Calculated properties

Formula, System, Method, Remark, "Core-level Cu 2p3/2 binding energy (from the Fermi level, calibrated to one measured line) [eV]", Core-level Cu 2p3/2 binding-energy shift (relative to the substrate's own line) [eV], Initial-state part of the Cu 2p3/2 shift (relative to the substrate's own line) [eV], Final-state (screening) part of the Cu 2p3/2 shift (relative to the substrate's own line) [eV]
clean Cu(111), "surface Cu atom (bonded to 9 Cu, and to C of the adsorbate; 0.1 Å above the adsorbate-free surface's top heavy atom; one of 3 alike) beside the adsorbed product of the step SiMe3* → SiMe2* + Me* (earlier: SiMe3(NMe2) dissociates at its bond to NMe2), coverage 1.14 per nm²", r²SCAN ΔSCF on r²SCAN+rVV10 geometries, "its lab check passed, but had no case like this; the product may have lower forms", 932.64, -0.16, -0.18, 0.02